Simulation summary

Sc$_5$As$_4$Te (space group Immm)
functional: r2SCAN meta-GGA
average DOS within approximately ±0.2 eV of the Fermi level: 0.211 states/eV per atom

Mg$_3$Rh$_2$ (space group P-3m1)
functional: DFT (PBEsol)
average DOS within approximately ±0.2 eV of the Fermi level: 0.380 states/eV per atom

Al$_2$Pu (space group P6/mmm)
functional: HISS
remark: not the ground state
average DOS within approximately ±0.2 eV of the Fermi level: 0.416 states/eV per atom
spin polarisation in the vicinity of the Fermi level: -3.16 %
largest atomic spin magnetic moment: 4.860 μB

yttrium hexaboride (YB$_6$) (space group Pm-3m), +1% biaxial strain in the (110) plane
functional: DFT (PBEsol)
average DOS within approximately ±0.2 eV of the Fermi level: 0.123 states/eV per atom
strain energy: 1.761 meV atom⁻¹
avg. in-plane stress (+ = tension): 2.954 GPa